amorphous HfO$_{2}$-TiO$_{2}$-Ta$_{2}$O$_{5}$ (molar ratio 86.5:9.4:4.2) | r2SCAN meta-GGA (remark: a learned potential made the glass) | zero-frequency dielectric constant 19.0
amorphous Hf49Ti29Al22 oxide | r2SCAN meta-GGA (remark: a learned potential made the glass) | zero-frequency dielectric constant 19.9
amorphous Hf53W28Ge12Ti7 oxide | r2SCAN meta-GGA (remark: a learned potential made the glass) | zero-frequency dielectric constant 14.9
amorphous Zr79La13Hf8 oxide | r2SCAN meta-GGA (remark: a learned potential made the glass) | zero-frequency dielectric constant 22.3